Computed values

[DFT (r2SCAN)] HfC (hafnium carbide) (Fm-3m), Al diffusion via vacancies, on Hf's site, paired with a vacancy of Hf: Bader charge of Al in the lowest-energy configuration = 2.43 e, m_Al, lowest-energy state = 0 Bohr magnetons, relaxation volume in the lowest-energy state = -2.4 Å³, minimum Al-C distance in the ground state = 2.06 angstrom
[DFT (r2SCAN)] Al interstitial in a-GeSe2, charge +1, mean over cells (remark: a learned potential made the glass; charge or spin leaves the guest in some cells): Bader charge on the aluminum (Al) atom at the migration transition state = 2.16 e, total spin magnetic moment at the top of the migration barrier = 0.0 Bohr magnetons, shortest interatomic distance to Al at the migration transition state = 2.33 angstrom, E_strain of the glass (transition state of migration) = 3.55 eV
[DFT (r2SCAN)] alpha-alumina, complex of Y on the Al site and an O vacancy (Y_Al–V_O), charge 0, atom: Al with 5 O at 1.84 to 2.01 Å, 1.9 Å from the defect (remark: the vacancy's electrons may be shared out unevenly): ground-state Bader charge of Al = 1.42 e, change in Al Bader charge relative to the perfect crystal = -1.09 e
[r2SCAN on r2SCAN+rVV10 geometries] pristine NiSi(010) in the Pnma setting with b as the smallest lattice parameter, Al atom (bonded to 2 C, and to Si of the surface) of intact adsorbed AlHMe2, coverage 0.89 per nm² (remark: the thin slab distorts; the surface is metastable, as it has a lower form; partly dissociated, with a bond stretched by over 18%; at best metastable, as a reacted form is lower): Bader charge on Al in the ground state = 2.15 e, atoms-in-molecules (AIM) charge on Al with the core vacancy present and its charge counted = 1.46 e, extra electrons in the adsorbate's Bader volumes with the core hole relative to the ground state (overestimate of charge transfer) = 1.31
[DFT (r2SCAN)] densified glassy SiO2 with a single Al interstitial, charge 0, mean over cells (remark: the glass is a bond-switching model): Bader charge on the aluminum (Al) atom at the migration transition state = 1.21 e, shortest interatomic distance to Al at the migration transition state = 1.96 angstrom, E_strain of the glass (transition state of migration) = 4.90 eV
[r2SCAN on r2SCAN+rVV10 geometries] bare Ge(100), with buckled dimers (p(2×2)), Al atom (in CH3Al; bonded to C, and to 3 Ge of the surface) of the adsorbed product of the step AlMe2* → AlMe* + Me* (earlier: AlMe3 monomer dissociates at its bond to Me), coverage 0.78 per nm² (remark: the product may have lower forms): Bader charge on Al in the ground state = 1.85 e, atoms-in-molecules (AIM) charge on Al with the core vacancy present and its charge counted = 0.86 e, extra electrons in the adsorbate's Bader volumes with the core hole relative to the ground state (overestimate of charge transfer) = 1.64
[r2SCAN on r2SCAN+rVV10 geometries] AlN(0001) with a 3:4 ratio of adsorbed F to top-layer Al, surface Al atom (bonded to F and 3 N; 1.7 Å below the adsorbate-free surface's top heavy atom; one of 5 alike) beside intact adsorbed SiH2Cl2, coverage 1.00 per nm² (remark: the slab has an unscreened polarization field; at best metastable, as a reacted form is lower; a bond of the surface opens): Bader charge on Al in the ground state = 2.43 e, atoms-in-molecules (AIM) charge on Al with the core vacancy present and its charge counted = 2.79 e, peak-to-peak variation of the initial-state aluminum 2p3/2 shift among like atoms = 0.40 eV